DFT results

formula & symmetry & theory & remark & energy relative to the P2/m phase [meV per atom] \\
\hline
monoclinic SnSTe & No. 11 & DFT-HSE06 & doubtful: it includes the strain energy of another functional's geometry & 21.75 \\